First-principles data

Al-terminated (100) surface of CsCl-type NiAl with one S adatom per supercell, 131 Å² surface cell
functional: PBEsol + Boltzmann transport
remark: the same calculation in r2SCAN missed its lab check on pure metals
diffuseness 1 - p of electron scattering (share of drift momentum lost, 0 if specular): 0.191
added resistivity times thickness per surface of a thick film: 2.19 μΩ cm nm
diffuse-scattering cross-section per defect: 22.1 Å²
rise in resistivity times thickness over the clean surface's, scaled to one defect per nm²: 2.53 μΩ cm nm

single Al atom adsorbed on the bcc W(100) surface in each periodic cell, 161 Å² surface cell
functional: PBEsol + spin-orbit coupling + Boltzmann transport
remark: the same calculation in r2SCAN missed its lab check; the bare face reconstructs in this cell
diffuseness 1 - p of electron scattering (share of drift momentum lost, 0 if specular): 0.613
added resistivity times thickness per surface of a thick film: 12.39 μΩ cm nm
diffuse-scattering cross-section per defect: 30.6 Å²
rise in resistivity times thickness over the clean surface's, scaled to one defect per nm²: 6.18 μΩ cm nm

Al-terminated CsCl-type RuAl(100) with 7.7 O atoms per nm², deposited at random and annealed, mean of 2 samples, 142 Å² surface cell
functional: r²SCAN + Boltzmann transport
remark: this method missed its lab check on pure metals; a wider cell would probably scatter more
diffuseness 1 - p of electron scattering (share of drift momentum lost, 0 if specular): 0.538
added resistivity times thickness per surface of a thick film: 4.49 μΩ cm nm

D022 Al3Hf(112) under a thin melt-quenched Al2O3 layer, layer of 52 atoms per nm², mean of 2 samples, 116 Å² surface cell
functional: LAK + Boltzmann transport
remark: the same calculation in r2SCAN missed its lab check on pure metals; a learned potential made the layer
diffuseness 1 - p of electron scattering (share of drift momentum lost, 0 if specular): 0.861
added resistivity times thickness per surface of a thick film (averaged over current directions): 22.76 μΩ cm nm
added resistivity times thickness per surface of a thick film (current along [11-1]): 26.21 μΩ cm nm
added resistivity times thickness per surface of a thick film (current along [1-10]): 19.30 μΩ cm nm

fcc Cu(110) with one adsorbed Cu atom per cell, 108 Å² surface cell
functional: LAK + Boltzmann transport
remark: the same calculation in r2SCAN missed its lab check
diffuseness 1 - p of electron scattering (share of drift momentum lost, 0 if specular): 0.188
added resistivity times thickness per surface of a thick film (averaged over current directions): 2.48 μΩ cm nm
added resistivity times thickness per surface of a thick film (current along [1-10]): 1.52 μΩ cm nm
added resistivity times thickness per surface of a thick film (current along [001]): 3.45 μΩ cm nm
diffuse-scattering cross-section per defect: 8.5 Å²
rise in resistivity times thickness over the clean surface's, scaled to one defect per nm²: 1.12 μΩ cm nm

(111) surface of Al3Lu in the L1_2 structure after adsorption of one Cl atom per simulation cell, 120 Å² surface cell
functional: PBEsol + Boltzmann transport
remark: the same calculation in r2SCAN missed its lab check on pure metals
diffuseness 1 - p of electron scattering (share of drift momentum lost, 0 if specular): 0.644
added resistivity times thickness per surface of a thick film: 13.64 μΩ cm nm
diffuse-scattering cross-section per defect: 2.5 Å²
rise in resistivity times thickness over the clean surface's, scaled to one defect per nm²: 0.53 μΩ cm nm

Os2Al3-type Ru2Al3(110) carrying a lone N adsorbate in every surface cell, 155 Å² surface cell
functional: PBEsol + Boltzmann transport
remark: the same calculation in r2SCAN missed its lab check on pure metals
diffuseness 1 - p of electron scattering (share of drift momentum lost, 0 if specular): 0.528
added resistivity times thickness per surface of a thick film (averaged over current directions): 26.13 μΩ cm nm
added resistivity times thickness per surface of a thick film (current along [1-10]): 22.58 μΩ cm nm
added resistivity times thickness per surface of a thick film (current along [001]): 29.72 μΩ cm nm
diffuse-scattering cross-section per defect: 21.1 Å²
rise in resistivity times thickness over the clean surface's, scaled to one defect per nm²: 10.44 μΩ cm nm

fcc Ir(111) dosed at random with O to 7.8 atoms/nm² and then annealed, mean of 2 samples, 102 Å² surface cell
functional: LAK + Boltzmann transport
remark: the same calculation in r2SCAN missed its lab check
diffuseness 1 - p of electron scattering (share of drift momentum lost, 0 if specular): 0.936
added resistivity times thickness per surface of a thick film: 5.54 μΩ cm nm

Mo-terminated A15 Mo3Al(110) with a flat, clean surface, cut with its top layer 0.87 Å above the next (Al) layer, primitive surface cell
functional: LAK + Boltzmann transport
remark: the same calculation in r2SCAN missed its lab check on pure metals
diffuseness 1 - p of electron scattering (share of drift momentum lost, 0 if specular): 0.193
added resistivity times thickness per surface of a thick film (averaged over current directions): 4.31 μΩ cm nm
added resistivity times thickness per surface of a thick film (current along [001]): 3.24 μΩ cm nm
added resistivity times thickness per surface of a thick film (current along [1-10]): 5.38 μΩ cm nm
diffuseness 1 - p of electron scattering (share of drift momentum lost, 0 if specular) (before relaxation): 0.182
added resistivity times thickness per surface of a thick film (if it were fully diffuse): 22.39 μΩ cm nm

CsCl-type RuSi(110) with one adsorbed N atom per cell, 96 Å² surface cell
functional: LAK + Boltzmann transport
remark: the same calculation in r2SCAN missed its lab check on pure metals; a wider cell would probably scatter more
diffuseness 1 - p of electron scattering (share of drift momentum lost, 0 if specular): 0.441
added resistivity times thickness per surface of a thick film (averaged over current directions): 14.26 μΩ cm nm
added resistivity times thickness per surface of a thick film (current along [001]): 9.91 μΩ cm nm
added resistivity times thickness per surface of a thick film (current along [1-10]): 18.70 μΩ cm nm
diffuse-scattering cross-section per defect: 14.4 Å²
rise in resistivity times thickness over the clean surface's, scaled to one defect per nm²: 4.66 μΩ cm nm

MnP-structured PtSi(010) dosed with 8.2 O atoms per nm² at random positions and annealed, mean of 2 samples, 134 Å² surface cell
functional: PBEsol + Boltzmann transport
remark: the same calculation in r2SCAN missed its lab check on pure metals
diffuseness 1 - p of electron scattering (share of drift momentum lost, 0 if specular): 0.616
added resistivity times thickness per surface of a thick film (averaged over current directions): 18.43 μΩ cm nm
added resistivity times thickness per surface of a thick film (current along [100]): 19.81 μΩ cm nm
added resistivity times thickness per surface of a thick film (current along [001]): 17.11 μΩ cm nm

Al-terminated θ-CuAl2(110) with 4.3 O atoms per nm², deposited at random and annealed, mean of 2 samples, cut with its top layer 1.35 Å above the next (Al) layer, termination variant 1, 163 Å² surface cell
functional: LAK + Boltzmann transport
remark: the same calculation in r2SCAN missed its lab check on pure metals
diffuseness 1 - p of electron scattering (share of drift momentum lost, 0 if specular): 0.859
added resistivity times thickness per surface of a thick film (averaged over current directions): 11.54 μΩ cm nm
added resistivity times thickness per surface of a thick film (current along [001]): 10.59 μΩ cm nm
added resistivity times thickness per surface of a thick film (current along [1-10]): 12.49 μΩ cm nm